BaGeTeO6 [#149], missing O atom
functional: DD-RSH-CAM
remark: further charges may be stable
(2+/+) level relative to the valence band maximum: 3.81 eV
(2+/+) level's depth below the conduction band minimum: 3.25 eV
(+/0) level relative to the valence band maximum: 3.93 eV
(+/0) level's depth below the conduction band minimum: 3.13 eV